First-principles data

Mg2Pd3Zn [P4/mmm] | PET-OMat-S (machine-learned potential) | G_H 41.07 GPa | polycrystalline Young's modulus (Hill) 109.1 GPa | single-crystal elastic constant C11 149.9 GPa | single-crystal elastic constant C12 72.93 GPa | single-crystal elastic constant C13 95.76 GPa | single-crystal elastic constant C33 124.8 GPa
barium titanate (BaTiO3) [#20], Sc dopant on a Ti site (site 2 of 2), 1 of 6 replaced | r²SCAN-L | total magnetic moment per cell 1 Bohr magnetons | largest on-site spin moment 0.394 Bohr magnetons
dititanium carbide (Ti2C) [#227], neutral C vacancy, supercell size: 24 atoms | DFT (r2SCAN) | electronic DOS in a window of about ±0.4 eV centered on the Fermi energy 0.681 states/eV per atom
Mo3Ni [#223] | DFT (PBEsol) | electronic DOS in a window of about ±0.4 eV centered on the Fermi energy 1.091 states/eV per atom | G_H 115.2 GPa | polycrystalline Young's modulus (Hill) 302.5 GPa | single-crystal elastic constant C11 509.6 GPa | single-crystal elastic constant C12 149.7 GPa | single-crystal elastic constant C44 84.78 GPa
Rh4Pt5Zn [#123] | DFT (r2SCAN) | electronic DOS in a window of about ±0.2 eV centered on the Fermi energy 1.418 states/eV per atom
(110)-oriented Hf5TaFe4 surface [#123], slab thickness = 8.8 Å | DFT (PBEsol) | surface energy γ 2.32 J m-2
(11-20)-oriented Cs2TcF6 surface [#164], slab thickness = 12.4 Å | HSE12s (remark: doubtful: the average over energy may be far from the value at the Fermi level itself, and can even change the other way) | electronic DOS in a window of about ±0.2 eV centered on the Fermi energy 0.615 states/eV per atom
Sn6AsTe3S2 [#12], Bi dopant on a Sn site (site 1 of 2), 1 of 18 replaced | optB88-vdW | electronic DOS in a window of about ±0.4 eV centered on the Fermi energy 0.276 states/eV per atom
(11-20)-oriented CoAuSn4 surface [#166], slab thickness = 13.4 Å | N12 | E_vac − E_F 4.00 eV
Sr8Cd2In2Sn3Si [#42] | PET-OMAD-S (machine-learned potential) | B_0 31 GPa
magnesium tin nitride (MgSnN2), (100) film, ~9 Å slab cut parallel to {10-10} of the hexagonal parent structure, with Si occupying the outermost Sn sites | hybrid DFT (HSE06) | calculated energy gap 2.00 eV
ScTaO4 [P2/m] | r²SCAN+D3(BJ) (remark: doubtful) | electron band mass 1.48 mₑ
(010)-oriented La5NiTe2 surface [#55], slab thickness = 6.3 Å | HSEsol | calculated energy gap 0.00 eV
YWC2 [Pnma] | DFT (PBEsol) | calculated energy gap 0.00 eV
BaSr5Pd4Cd4 [C2] | DFT (PBEsol) (remark: doubtful: it relaxed to a cell whose proportions differ from the given one's by over 8%) | electronic DOS in a window of about ±0.4 eV centered on the Fermi energy 0.492 states/eV per atom | Ba3Pd2Cd2–Sr3Pd2Cd2 mixing energy (Immm endmembers as reference) 1.742 meV per atom
dicopper tin trisulfide (Cu2SnS3) [#43], (010) facet, slab thickness = 11.4 Å | HISS | conduction band minimum below the vacuum level 4.55 eV